Simulation summary

The reaction O-Si(OEt)3* + O → O-Si(OEt)2(OCHMe)* + OH (hydrogen abstraction by a radical; following O-H* + Si(OEt)4 → O-Si(OEt)3* + EtOH; the grafted Si is bonded to one O of the surface) on α-cristobalite SiO2(101) with 4.9 single silanols per nm² (1.63 nm² cell) was studied in r2SCAN+rVV10 (remark: not checked against measurements; no saddle was found), where its E_a from the initial state of the path equals 0.00 eV and its overall activation energy (maximum energy increase from any state to any later state, including desorption) equals 0.20 eV.
Within HSE06-D3(BJ)//r2SCAN+rVV10, the reaction N2H4 → NHNH2* + H* (dissociative adsorption) on pristine GaAs(110) surface (surface cell area 1.35 nm²) (remark: r2SCAN+rVV10 missed its lab check on barriers) is found to have an activation energy from the adsorbed state of 1.94 eV, a transition-state energy relative to the separated reactants of 0.50 eV and a barrier for the reverse reaction of 1.01 eV.
The etch step (*C)3Si• + NF3(g) → (*C)3SiF + NF2(g) (the dangling bond taking F from NF3) on (0001) face of 4H-SiC with one hydrogen atom bonded to every surface silicon atom (0.98 nm² supercell) was studied in r2SCAN+rVV10 (remark: this method missed its lab check on barriers; on the hexagonally stacked one of this polytype's two terraces; semilocal DFT tends to lower or remove radicals' barriers), where its activation energy from the adsorbed state equals 0.09 eV, its transition-state energy relative to the separated reactants equals -0.06 eV, its backward barrier from a reaction intermediate equals 4.15 eV and its overall activation energy (maximum energy rise from any state to any later state, desorption included) equals 0.14 eV.
Within HSE06-D3(BJ)//r2SCAN+rVV10, the reaction O-H* + (O)2GaMe* → (O)3Ga* + CH4 (later ligand exchange; following O-H* + GaMe3 → O-GaMe2* + CH4 and then O-H* + O-GaMe2* → (O)2GaMe* + CH4; the grafted Ga is bonded to three O of the surface) on (001) surface of monoclinic HfO2, hydroxylated with 7.6 bridging OH per nm² (1.06 nm² surface cell) (remark: r2SCAN+rVV10 missed its lab check on barriers; a higher saddle may lie on the way; may be largely strain) is found to have an E_a of 2.45 eV and a reverse barrier from the adsorbed products of 0.89 eV.